We ran SevenNet-l3i5 (machine-learned potential) on ZnSrO2 [P3121, trigonal] and found that its G_VRH is 29.10 GPa, its Young's modulus (Voigt–Reuss–Hill average) is 78.81 GPa, its C11 is 136.1 GPa, its C12 is 84.05 GPa, its C13 is 64.23 GPa and its C33 is 119.9 GPa.